1. glassy Al2O3-MgO-SiO2 (molar ratio 39.9:46.2:14): DFT-r2SCAN (remark: a learned potential made the glass) static k value 8.73
2. glassy B2O3-SiO2-SrO (molar ratio 53.8:36.9:9.2): r2SCAN+rVV10 (remark: a learned potential made the glass) material density 2.194 g cm⁻³, elastic modulus (E) 33.5 GPa, average coordination number of the cations 3.57, mean bond length ⟨d⟩ 1.605 Å, E_form -2.69 eV per atom
3. glassy TiO2-Nb2O5-SiO2 (molar ratio 60.7:19:20.2): r2SCAN with HSE06's shift (remark: a learned potential made the glass) calculated optical band gap E_g from the Tauc plot 4.18 eV, refractive index at a wavelength of 633 nm 2.162
4. amorphous As23Ge18Se59: r2SCAN with HSE06's shift (remark: a learned potential made the glass) refractive index at a wavelength of 1550 nm 2.710
5. glassy HfO2-Al2O3-MgO-TiO2 (molar ratio 45.9:17.6:21.2:15.3): DFT-r2SCAN (remark: a learned potential made the glass) static k value 17.5
6. glassy SiO2-B2O3-Al2O3 (molar ratio 71:16.8:12.3): DFT-r2SCAN (remark: a learned potential made the glass) static k value 4.09
7. glassy Al2O3-Lu2O3 (molar ratio 67:33): DFT-r2SCAN (remark: a learned potential made the glass) static k value 10.9
8. glassy Se56As31Ge13: r2SCAN with HSE06's shift (remark: a learned potential made the glass) refractive index at a wavelength of 1550 nm 2.757
9. glassy In2O3-SnO2-Ga2O3 (39.7 mol% In2O3 and 19 mol% Ga2O3, balance SnO2): DFT-r2SCAN (remark: a learned potential made the glass) static k value 14.8
10. glassy ZrO2-HfO2-Sc2O3 (molar ratio 55:39.2:5.8): r2SCAN+rVV10 (remark: a learned potential made the glass) material density 6.785 g cm⁻³, elastic modulus (E) 138 GPa, average coordination number of the cations 6.38, mean bond length ⟨d⟩ 2.114 Å, E_form -3.70 eV per atom
11. amorphous Zr54Mg26Ti20: DFT-r2SCAN (remark: a learned potential made the glass) material density 4.979 g cm⁻³, mean coordination number (MCN) 12.2, mean bond length ⟨d⟩ 3.121 Å, E_form 0.158 eV per atom
12. amorphous Ge45Ga17Se26Te12: r2SCAN with HSE06's shift (remark: a learned potential made the glass) refractive index at a wavelength of 1550 nm 4.104
13. glassy Se53S24Ge23: r2SCAN with HSE06's shift (remark: a learned potential made the glass; this method failed a lab check: Tauc gap, between like materials) calculated optical band gap E_g from the Tauc plot 1.83 eV
14. glassy Ta2O5-Y2O3-HfO2 (molar ratio 27.7:26.2:46.2): r2SCAN+rVV10 (remark: a learned potential made the glass) material density 7.661 g cm⁻³, elastic modulus (E) 121 GPa, average coordination number of the cations 6.34, mean bond length ⟨d⟩ 2.142 Å, E_form -3.53 eV per atom
15. amorphous In61Zn29Sn10 oxide: r2SCAN+rVV10 (remark: a learned potential made the glass) material density 6.563 g cm⁻³, elastic modulus (E) 108 GPa, average coordination number of the cations 5.29, mean bond length ⟨d⟩ 2.114 Å, E_form -1.72 eV per atom
16. glassy HfO2-SiO2-TiO2-ZrO2 (molar ratio 54:24:11:11): r2SCAN with HSE06's shift (remark: a learned potential made the glass) calculated optical band gap E_g from the Tauc plot 4.45 eV, refractive index at a wavelength of 633 nm 1.995
17. glassy Si42Te31Ge27: r2SCAN with HSE06's shift (remark: a learned potential made the glass; this method failed a lab check: Tauc gap, between like materials) calculated optical band gap E_g from the Tauc plot 0.632 eV
18. glassy Se66Ge15As12In7: r2SCAN+rVV10 (remark: a learned potential made the glass) material density 4.405 g cm⁻³, elastic modulus (E) 16.6 GPa, mean coordination number (MCN) 2.66, mean bond length ⟨d⟩ 2.445 Å, E_form -0.199 eV per atom
19. glassy Sb42Se34Ge24: r2SCAN+rVV10 (remark: a learned potential made the glass) material density 5.369 g cm⁻³, elastic modulus (E) 29.1 GPa, mean coordination number (MCN) 2.97, mean bond length ⟨d⟩ 2.650 Å, E_form -0.0260 eV per atom
20. amorphous In52Zn25Zr13Ge10 oxide: r2SCAN with HSE06's shift (remark: a learned potential made the glass) refractive index at a wavelength of 633 nm 2.071
21. a-Ta62B20W18: DFT-r2SCAN (remark: a learned potential made the glass) material density 15.62 g cm⁻³, mean coordination number (MCN) 12.1, mean bond length ⟨d⟩ 2.829 Å, E_form -0.0297 eV per atom
22. glassy Ta2O5-ZnO-La2O3 (molar ratio 37:55.1:8): r2SCAN with HSE06's shift (remark: a learned potential made the glass) calculated optical band gap E_g from the Tauc plot 4.85 eV, refractive index at a wavelength of 633 nm 2.063
23. amorphous Bi58Hf18Ti5Te19 oxide: r2SCAN with HSE06's shift (remark: a learned potential made the glass) calculated optical band gap E_g from the Tauc plot 3.39 eV, refractive index at a wavelength of 633 nm 2.294
24. amorphous Sn55In39W6 oxide: r2SCAN with HSE06's shift (remark: a learned potential made the glass) calculated optical band gap E_g from the Tauc plot 2.59 eV, refractive index at a wavelength of 633 nm 2.068